Computed values

When the (11-20) surface of rhombohedral CoOsF6 (R-3) (13.0 Å thick film) is calculated with PBEsol, the surface energy is 0.91 J/m².

We ran HSE06 on the (100) surface of monoclinic MnFeSi2 (P2_1) (4.4 Å thick film) (remark: doubtful: it includes the strain energy of another functional's geometry) and found that its surface energy is 1.29 J/m².

We ran MACE-MPA-0 (machine-learned potential) on the (001) surface of orthorhombic Sr2La2O5 (Cmce) (10.2 Å thick film) and found that its surface energy is 1.18 J/m².

We ran r²SCAN on the (001) surface of ZrCo4Ge6 (I-42m) (12.8 Å film) and found that its surface energy is 1.26 J/m².